Simulation summary

NaIrS2 (space group P-3m1) was studied in WC, where its formation energy equals -0.76 eV per atom.